Simulation summary

compound & symmetry & measured & method & result \\
\hline
defect chalcopyrite mercury selenogallate & - & smallest direct gap = 1.95 eV (thiogallate, 300 K, optical) & HSE06 hybrid DFT & calculated minimum vertical gap between the valence and conduction bands 1.90 eV \\
Cu1 In1 Si1 Te4 & #82 & - & HSE06 hybrid DFT & calculated minimum vertical gap between the valence and conduction bands 1.82 eV \\
Ga4 O11 V2 & #14 & - & HSE06 hybrid DFT & calculated minimum vertical gap between the valence and conduction bands 4.23 eV \\
Cs3 Ni1 O3 & #61 & - & r2SCAN+U & calculated minimum vertical gap between the valence and conduction bands 1.59 eV; calculated electronic band gap Eg with SOC included 1.58 eV \\